Simulation summary

Rh2PtNiAl4 (space group R-3m), neutral Pt-on-Al antisite (next to 6 Al, 1 Ni, 3 Pt and 4 Rh), 32-atom cell | r2SCAN | mean radial displacement of the defect's first coordination shell (positive outward): 0.032 Å | maximum host-atom displacement: 0.297 Å
CsHS (101) surface (space group I4/m), 18.0 Å thick | HSE06 | surface energy γ: 0.15 J/m^2
Ir4CoAl5 (space group P4/mmm), (110) surface, 8.4 Å film | PBEsol+DMFT | computed band gap: 0.00 eV
Hf4FePt (101) surface (space group P4/mcc), 4.2 Å thick | r2SCAN | surface energy γ: 1.93 J/m^2
Bi8Te3 (space group C2/m), Fe substituting for Bi (site 4 of 4), 1 in 24 | r2SCAN+rVV10 (remark: doubtful) | substitution energy E_sub: 2.47 eV
Cs2Se2O5 (space group P1), V_Cs^× (7-fold site), 27-atom cell, chemical potentials of the pure elements | AM05 (remark: doubtful: it includes the strain energy of another functional's geometry) | formation enthalpy: 5.03 eV
Cd5InHg2Zn4S12 (space group P3m1), far pair | r2SCAN+D3(BJ) (remark: doubtful: it includes the strain energy of another functional's geometry) | defect–defect interaction energy (negative if attractive): 0.047 eV
scheelite-type DyVO4 | TM | magnetization M: 0.83 μB/atom